Q: What does PBEsol+DMFT at 600 K give for orthorhombic lutetium chromite (double counting: following, kelvin: 600)?
A: The magnetic-ion contribution to the states at the poorer edge of the DMFT gap (0 if there is no gap or a wide band sets it) is 78 % and the mean persistent Cr moment (DMFT) is 2.9 μB.